1. Ti occupying Si sites at the coincidence-lattice interface of tetragonal WSi$_{2}$(110) against N-terminated TiN(111), one solute atom per 0.71 nm², matched at 4:9 surface cells, rotated by 0.2°, TiN strained by 1.2% and 0.4%: r2SCAN (remark: this method missed its lab check; an idealized interface, with no sites tried inside the TiN; the fracture surfaces are metastable) Rice-Wang change in the work of separation per solute atom (negative if embrittling) (solute on the TiN fracture surface) -0.33 eV, change in the work of separation per area (solute on the TiN fracture surface) -0.07 J/m²
2. A-lanthana, O$_\text{i}$, net spin 1 μB at charge +1 and 0 μB at charge 0: HSE06 + one-dimensional multiphonon theory (remark: one charge is never the lowest (negative U); the host also self-traps holes; from an extrapolated curve; other routes probably dominate; such values missed their lab check badly, and real capture can be far faster) direct multiphonon capture cross-section at 300 K (hole capture at charge 0) 3.4e-19 cm², direct multiphonon capture cross-section at 150 K (hole capture at charge 0) 1.1e-19 cm², direct multiphonon capture cross-section at 450 K (hole capture at charge 0) 5.4e-19 cm², direct multiphonon capture coefficient at 300 K (hole capture at charge 0) 2.6e-12 cm³/s, activation energy of the capture cross-section near 300 K (hole capture at charge 0) 0.04 eV
3. a-InGaO (In:Ga = 1:1), In atom (with a share of the trapped electrons; neighbours O at 2.05, 2.23, 2.31 and 2.41 Å; nearest metal In at 2.70 Å; 3.71 Å from the defect) at interstitial H (charge -1; as a hydroxyl; nearest metals Ga at 2.3 Å, Ga at 2.6 Å, In at 2.6 Å, In at 2.9 Å and Ga at 3.1 Å): r2SCAN (remark: such values missed their lab check, which had only other elements; a learned potential made the glass; metals trap two of the electrons, and in HSE06 such forms are almost never as stable as charge +1; includes a lasting rearrangement of the glass) quadrupole coupling C_Q of ¹¹⁵In -450 MHz, field-gradient asymmetry η 0.41
4. cluster of 6 Pd atoms on Ir(111), lowest flat-lying form: r²SCAN+rVV10 shortest Pd-Pd distance within the cluster 2.74 Å, shortest distance to a surface Ir atom 2.63 Å, net Bader charge on the cluster -0.09 e, net Hirshfeld spin moment on the cluster 0.0 μB, adhesion energy against the free cluster frozen in this shape (positive if bound) 16.21 eV
5. the aqueous cleavage of the Y-O bond of YF2(H2O)-OY(OH)2(H2O) (a cluster model of Y2O3) by H2O2 (keeping its O-O bond), 3 further explicit waters, etchant at 1 mol/L, a path on which the metal first binds the new group: ωB97M-V/C-PCM//B3LYP-D4 (remark: this method missed its lab check; includes the metal's uptake of water; the metal may hold too few waters; forms with a further bridge, which can be much lower, were left out) Gibbs energy of the reactant complex relative to the separated reactants (25 °C) -115.8 kJ/mol, Gibbs energy of the first transition state relative to the separated reactants (Y-O forms, 25 °C) -119.8 kJ/mol, Gibbs energy of the first intermediate relative to the separated reactants (with the bond whole and a new group other than water on the metal, 25 °C) -140.3 kJ/mol, Gibbs energy of the second intermediate relative to the separated reactants (with the bond whole and a new group other than water on the metal, 25 °C) -149.2 kJ/mol, Gibbs energy of the third intermediate relative to the separated reactants (with the bond whole and a new group other than water on the metal, 25 °C) -147.1 kJ/mol, Gibbs energy of the fourth transition state relative to the separated reactants (Y-O breaks, 25 °C) -90.8 kJ/mol
6. Zr substituting for one Co atom at a depth of 1.9 Å in Co/Si-terminated CoSi$_{2}$(110), Zr relaxes off the site: RPBE on rescaled rev-vdW-DF2 geometries (remark: the same calculation in rev-vdW-DF2 missed its lab check on pure metals; a host atom moved far off its site) substitution energy (Zr taken from solid Zr, Co returned to ferromagnetic solid Co) 0.98 eV, segregation energy (from the like site 3.8 Å deep, negative if this site is favored) -1.00 eV
7. adsorbate-free Rh(111) surface, ordered monolayer of the thiol C12H23F3S (R-SH → RS* + ½ H2, R = 12,12,12-trifluorododecyl): optB88-vdW on rev-vdW-DF2 geometries (remark: this kind of calculation missed its lab check) packing density with the lowest energy per molecule (out of 3.22, 4.02 and 4.6) 4.02 molecules/nm²
8. amorphous InGaZnO4 with 6.9 OH per nm², reaction O-H* + O-TaCl4* → (O)2TaCl3* + HCl (later ligand exchange; following O-H* + TaCl5 → O-TaCl4* + HCl; the grafted Ta is bonded to one O and one OH of the surface), 1.16 nm² cell: HSE06-D3(BJ)//r²SCAN+rVV10 (remark: one patch of a glass that a learned potential made) calculated gap of the thin slab with its surface states (before the step) 2.96 eV, highest occupied level of the slab (before the step, relative to vacuum) -7.37 eV, lowest unoccupied level of the slab (before the step, relative to vacuum) -4.41 eV, calculated gap of the thin slab with its surface states (at the transition state) 3.00 eV, calculated gap of the thin slab with its surface states (after the step, with any gaseous product gone) 2.95 eV, highest occupied level of the slab (after the step, with any gaseous product gone, relative to vacuum) -7.43 eV
9. CH$_{2}$CH$_{2}$I adsorbed on Cl-precovered Mo(110) with 8.9 Cl atoms per nm², 1.12 nm² cell: rev-vdW-DF2 (remark: this method missed its lab check on clean surfaces; the layer rearranges into a higher form than its reference, and a lower one may exist; an adsorbed state may be short-lived) change in adsorption energy from the clean surface (positive if weaker) 1.46 eV
10. rhombohedral LaAlO3 (space group R-3c), interstitial Fe, in the lowest form on its migration path: HSE06 (remark: rough, as the host's stress is far from linear; a rival form or path lies close; the supercell may bias an open shell's anisotropy; not checked against measurements) lowest principal value of the elastic dipole (positive if it expands the crystal) (charge +3, Fermi level at the valence band top) 16.1 eV, middle principal value of the elastic dipole (positive if it expands the crystal) (charge +3, Fermi level at the valence band top) 19.1 eV, highest principal value of the elastic dipole (positive if it expands the crystal) (charge +3, Fermi level at the valence band top) 40.3 eV
11. transition state 3 of the Zr(OH)$_{3}$-OZr(OH)$_{3}$ + HF$_{2}$⁻ reaction in water (Zr–O scission pathway, cluster model of ZrO$_{2}$), 4 further explicit waters, etchant at 1 mol/L, a path on which the metal first binds the new group; at this point: Zr-O forms and Zr-O breaks: B3LYP-D4/C-PCM Zr-O distance (bond to the leaving group) 3.035 Å, magnitude of the imaginary frequency 75 cm-1, Zr-O distance (forming bond) 2.378 Å, angle between the forming bond and the bond to the leaving group 54 degrees
12. a-InZnO (In:Zn = 1:3), O atom (bonded to 2 In and 2 Zn; 2.70 Å from the defect) at an O vacancy holding one H (charge -1; as H on metal; the missing O was bonded to 1 In and 3 Zn; nearest metals Zn at 1.3 Å, In at 2.0 Å, Zn at 2.1 Å, Zn at 2.3 Å and Zn at 3.1 Å): r2SCAN (remark: such values missed their lab check; a learned potential made the glass; it may ionize in a larger cell; metals trap two of the electrons, and in HSE06 such forms are almost never as stable as charge +1; the sign means little, as η is near 1) quadrupole coupling C_Q of ¹⁷O -2.64 MHz, field-gradient asymmetry η 0.94
13. formation of the [TaOF$_{2}$(OH)$_{2}$(H$_{2}$O)]⁻ anion by H⁺ release from aqueous [TaF$_{2}$(OH)$_{3}$(H$_{2}$O)]: PBE0-D3(BJ)/SMD//B3LYP-D4 with no outer waters and a literature proton hydration energy (remark: the same calculation in ωB97M-V/SMD missed its lab check; the method's mean absolute error on like measurements is 4.1 log units) pKa at 25 °C 4.3
14. amorphous Ga-Zn oxide (Ga:Zn = 1:2), O atom (bonded to 1 Ga and 3 Zn at 1.89 to 2.04 Å), defect-free, quenched sample 6: LAK on r²SCAN geometries (remark: such values missed their lab check; a learned potential made the glass) quadrupole coupling C_Q of ¹⁷O -2.78 MHz
15. fourth transition state in the aqueous cleavage of the Si-O bond of SiF3-OSn(OH)3 (a cluster model of a silicate of Sn) by OH⁻, 3 further explicit waters, etchant at 1 mol/L, associative path; at this point: H transfer: B3LYP-D4/C-PCM Si-O distance (bond to the leaving group) 1.842 Å, magnitude of the imaginary frequency 503 cm-1
16. a-InZnO (In:Zn = 2:1), O atom (bonded to 4 In at 2.14 to 2.33 Å), defect-free, quenched sample 7: r²SCAN with semicore states (remark: such values missed their lab check; a learned potential made the glass) quadrupole coupling C_Q of ¹⁷O -1.54 MHz
17. alpha-As2Te3 (space group C2/m), Gd on As's site, on the 4i site with 3 Te neighbours at a mean 2.67 Å: r²SCAN+rVV10 with HSE06 band edges (remark: a lower state may be missing; this method missed its lab check) only stable charge 0.00 e
18. wurtzite AlN (space group P63mc), Si on Al's site next to Ti on Al's site, charge +1, spin 1/2, about C1 symmetry, nucleus: Al with 4 N at 1.86 to 1.95 Å, 3.15 Å from the atom with the most spin: HSE06 quadrupole coupling eQVzz/h of ²⁷Al 4.85 MHz, field-gradient asymmetry η 0.09, net spin on the atom (in its Voronoi cell) 0.003 electrons, net s spin on the atom (in its PAW sphere) 0.001 electrons, net p spin on the atom (in its PAW sphere) 0.001 electrons
19. Ru(10$\bar{1}$0) with 6.5 Cl/nm² on the terrace, etch step *RuO2Cl + *Cl → RuO2Cl2(g) (the Ru is an adatom, and takes Cl from the terrace), 0.92 nm² cell: r²SCAN+rVV10 (remark: not checked against measurements; r2SCAN+rVV10's magnetism here may be an artefact; the product is barely a minimum) reaction energy (to the adsorbed products, before desorption) 0.78 eV, desorption energy of the gaseous product 5.40 eV
20. wurtzite GaN (space group P63mc), In on Ga's site next to a vacancy of N, charge +2, spin 1/2, about Cs symmetry, nucleus: Ga with 3 N at 1.88 Å, 3.38 Å from the atom with the most spin: DD-PBE0 on HSE06 geometries (remark: the isotropic part lacks core polarization) isotropic ⁶⁹Ga hyperfine coupling a -40.0 MHz, axial ⁶⁹Ga hyperfine coupling b (A∥ = a + 2b) 12.3 MHz
21. boron phosphide (space group F$\bar{4}$3m, No. 216), Sb_B at the (111) CTB, a rotation twin, charge 0: PBEsol on rescaled r²SCAN geometries (VASP) (remark: not checked against measurements; a lower structure may be missing) segregation energy (on the site nearest the fault plane, negative if bound) 0.112 eV, segregation energy (on the lowest site near the fault, negative if bound) -0.094 eV
22. hydroxylated ($\bar{1}$11) surface of monoclinic HfO$_{2}$ with 2.3 terminal and 2.3 bridging OH groups per nm², O atom (in C4H11O3Si; bonded to C and Si, and to Hf of the surface; one of 2 alike) of the adsorbed product of the step O-Si(OEt)3* + H2O → O-Si(OH)(OEt)2* + EtOH (earlier: Si(OEt)4 binds at O-H and loses OEt as EtOH), coverage 0.76 per nm²: PBEsol ΔSCF on r²SCAN+rVV10 geometries (remark: not checked against measurements; the product may have lower forms) core-level O 1s binding-energy shift (relative to O bonded to C and Si in gaseous Si(OEt)4) -0.34 eV
23. gaseous BMe2(Me-amd), name: (N,N'-dimethylacetamidinato)dimethylborane: CCSD(T)//ωB97X-D3(BJ) (remark: not checked against measurements) vertical ionization energy 8.09 eV, adiabatic ionization energy 7.74 eV
24. gas-phase reaction MoO$_{2}$I$_{2}$ + (CH$_{3}$)$_{3}$CNH$_{2}$ → MoO$_{2}$((CH$_{3}$)$_{3}$CNH)I + HI: ωB97M-V//ωB97X-D3(BJ) (remark: this method missed its lab check on transition metals' reaction enthalpies) reaction enthalpy at 298 K 10.7 kJ/mol, Gibbs energy of reaction at 100 °C and 1 bar 20.0 kJ/mol, Gibbs energy of reaction at 200 °C and 1 bar 22.8 kJ/mol, Gibbs energy of reaction at 300 °C and 1 bar 25.5 kJ/mol, Gibbs energy of reaction at 400 °C and 1 bar 28.1 kJ/mol
25. OH on beta-Si$_{3}$N$_{4}$ (10$\bar{1}$0) having 4.5 NH$_{2}$/nm² plus 4.5 NH/nm², coverage 0.76 per nm², reacted: OH2 (with H from the surface, unbound): HSE06-D3//r²SCAN+rVV10 (remark: not checked against measurements; other products may be lower) reactive adsorption energy from the gas (negative if exothermic) -1.28 eV
26. gaseous RhCp(C2H4), name: (cyclopentadienyl)(ethylene)rhodium: CCSD(T)//ωB97X-D3(BJ) (remark: not checked against measurements) vertical ionization energy 7.01 eV, adiabatic ionization energy 6.70 eV, vertical electron affinity 0.64 eV, adiabatic electron affinity 1.04 eV
27. gaseous BH3(thf), name: trihydrido(tetrahydrofuran)boron: binary-encounter-Bethe (BEB) theory on Hartree-Fock orbitals with an ωB97M-V threshold (remark: this method missed its lab check) peak total electron-impact ionization cross section 14.0 Å²
28. HNMe2 adsorbed on bare Cu(110), coverage 0.93 per nm², intact: r²SCAN+rVV10 shortest bond from adsorbate N to surface Cu 2.05 Å, largest change in C-N bond length on adsorption 0.020 Å
29. gaseous MoF5(NiPr2), name: (diisopropylamido)pentafluoromolybdenum: binary-encounter-Bethe (BEB) theory on G0W0 levels//ωB97X-D3(BJ) (remark: not checked against measurements) total electron-impact ionization cross section at 12 eV 0.143 Å², total electron-impact ionization cross section at 15 eV 1.37 Å², total electron-impact ionization cross section at 20 eV 6.80 Å², total electron-impact ionization cross section at 30 eV 16.0 Å², total electron-impact ionization cross section at 50 eV 24.7 Å², total electron-impact ionization cross section at 70 eV 27.7 Å²
30. adsorbed Cl atom on the Si-terminated NbSi$_{2}$(10$\bar{1}$2) surface precovered with 3.9 N atoms/nm², 1.53 nm² cell: rev-vdW-DF2 (remark: the surface itself rearranges; the layer rearranges into a lower form than its reference; the search may have missed a lower arrangement of the layer) net Bader charge on the adsorbate -0.71 e, work function change on adsorption -0.03 eV, highest harmonic wavenumber of the adsorbate 266 cm-1
31. anatase TiO$_{2}$ co-doped with 1 In and 1 P on Ti sites per 16 formula units, lowest arrangement found, stress-free, space group Pm, the ideal anatase cell's axes a ≤ b: LDA (remark: the same calculation in r2SCAN+rVV10 missed its lab check; the cell is polar, so this may be a frozen ferroelectric's response) soft-mode frequency along a 38 cm-1, soft-mode frequency along b 35 cm-1, soft-mode frequency along c 309 cm-1, soft-mode share of the ionic permittivity along a 0.11, soft-mode share of the ionic permittivity along b 0.41, soft-mode share of the ionic permittivity along c 0.13
32. baddeleyite (zirconium dioxide), S$_\text{O}$, charge -1, spin 1/2, on the O site with 3 Zr at a mean 2.09 Å, about C1 symmetry, nucleus: Zr with 6 O at 2.15 to 2.29 Å and 1 S at 2.42 Å, with the most spin: r²SCAN on HSE06 geometries (remark: not checked against measurements) quadrupole coupling eQVzz/h of ⁹¹Zr 19.5 MHz